Computed values

Q: What does r2SCAN give for Sn on Si's site next to interstitial H in alpha-quartz SiO2 in P3221 (charge +1)?
A: The Bader charge of O (one atom 3.2 Å from the defect's centre) is -1.61 e, the Bader charge of Si (one atom 3.2 Å from the defect's centre) is 3.22 e, the Bader charge of O (one atom 3.4 Å from the defect's centre) is -1.62 e, the Bader charge of O (mean over 2 atoms 3.5 Å from the defect's centre) is -1.61 e, the Bader charge of O (one atom 3.7 Å from the defect's centre) is -1.62 e and the Bader charge of Si (mean over 2 atoms 3.9 Å from the defect's centre) is 3.23 e.